O3 adsorbed on hydroxylated m-HfO2(-111), 2.3 terminal + 2.3 bridging OH nm⁻², not dissociated, surface concentration 0.76E14 cm-2 | r²SCAN+rVV10 | shortest bond from adsorbate O to surface Hf 2.32 Å | largest change in O-O bond length on adsorption 0.057 Å